Calculated properties

Ti at the symmetric (11-24)[1-100] tilt GB in Ru (hcp), substituting for Ru, 3.1 solute atoms per nm² by r2SCAN meta-GGA → closest Ti-Ru approach 2.75 Å, q$_{Bader}$(Ti solute) 1.45 e, GB expansion along the plane normal, referenced to the clean GB 0.06 Å